First-principles data

* AgCoPdO4 (space group Imma): r2SCAN+U bulk over shear modulus 3.73, longitudinal sound speed 5.80 km/s, transverse sound speed 2.58 km/s, mean sound speed 2.91 km/s, Debye temperature 387 K, minimum lattice thermal conductivity 1.2 W/(m K)
* Y2NiRhB2N2 (space group P-4m2): DFT (r2SCAN) (remark: metallic, and in good metals electrons carry most of the heat) bulk over shear modulus 1.91, longitudinal sound speed 7.08 km/s, transverse sound speed 3.93 km/s, mean sound speed 4.38 km/s, Debye temperature 571 K, minimum lattice thermal conductivity 1.6 W/(m K)